At the r2SCAN+rVV10//rev-vdW-DF2 level, the reaction RhCp(CO)2* → RhCp(CO)* + CO* on Rh(111) precovered with 10.2 O per nm² (1.57 nm² surface supercell) (remark: the same calculation in rev-vdW-DF2 missed its lab check on clean surfaces' barriers; the slab's lower magnetic state isn't used) shows an activation energy (Ea) relative to the adsorbed reactant state of 0.24 eV, an ETS − E(gas-phase reactant) of -2.76 eV and a difference in gas-referenced transition-state energy between the covered and clean surfaces (covered − clean) of 0.84 eV.